When the Im-3m Na(110)/P-4m2 AlGaAs2(100) [zincblende (110)] interface is calculated with r2SCAN+rVV10 with HSE06 band edges (remark: this method failed a lab check: a barrier's change between two metals on one substrate), the n-type SBH is 0.749 eV and the p-type SBH is 1.00 eV. We ran r2SCAN+rVV10 with HSE06 band edges on the I-42d CuAlTe2(103)/P63/mmc MoTe2(0001) interface, fit 2 and found that its barrier height for holes going from CuAlTe2 to MoTe2 is -0.552 eV and its barrier height for electrons going from MoTe2 to CuAlTe2 is 0.350 eV. When Fm-3m Rh(110) on an I-42d CuAlS2(101) substrate, fit 2 is calculated with r2SCAN+rVV10 (remark: this method failed a lab check: work of separation), the separation work is 2.07 J/m². We ran r2SCAN+rVV10 with HSE06 band edges on NiAl(110) bonded to CaTiO3(001) and found that its n-type SBH is 0.0341 eV. When P63/mmc InSe(0001) on a Pnma Cs2S(101) substrate is calculated with r2SCAN+rVV10, the separation work is 0.196 J/m², the shortest film–substrate distance is 3.51 Å and the interface dipole potential is 1.91 eV. We ran r2SCAN+rVV10 on Fm-3m BaO(100) on a Fd-3m Ge(100) substrate and found that its shortest film–substrate distance is 1.98 Å and its interface dipole potential is -3.67 eV. When Cr on AlAs(001) is calculated with DFT (r2SCAN), the interfacial energy γ is 1.95 J/m². We ran r2SCAN+rVV10 on Pm-3m NdCd(100) on Pbcn Rh2O3(100) (remark: this method failed a lab check: work of separation) and found that its separation work is 5.09 J/m².